Within rev-vdW-DF2, a sheet of molybdenum ditelluride (bilayer, parallel stacking, Te over Te) is found to have a theoretical bandgap of 1.09 eV. Within MACE-MPA-0 (machine-learned potential), In2NaLiO2 (P4/mmm) (1 + 1 superlattice) is found to have a G$_{Hill}$ of 38.17 GPa, an aggregate Young's modulus Y (VRH) of 96.66 GPa, a single-crystal elastic constant C11 of 111.2 GPa, a single-crystal elastic constant C12 of 29.16 GPa, a single-crystal elastic constant C13 of 26.43 GPa and a single-crystal elastic constant C33 of 280.2 GPa.